DFT results

When Pt<sub>3</sub>MgSi in Cm is calculated with DFT (r2SCAN), the resistivity × MFP, worst axis is 29.2 ×10⁻¹⁶ Ω m². We ran DFT (r2SCAN) on MoMnP in P-62m and found that its resistivity × MFP, worst axis is 34.1 ×10⁻¹⁶ Ω m². When Cu<sub>3</sub>MgSc<sub>2</sub> in P-3m1 is calculated with DFT (r2SCAN), the resistivity × MFP, worst axis is 13.9 ×10⁻¹⁶ Ω m². We ran DFT (r2SCAN) on AlAu<sub>6</sub>Cu in Cmmm and found that its resistivity × MFP, worst axis is 13.9 ×10⁻¹⁶ Ω m².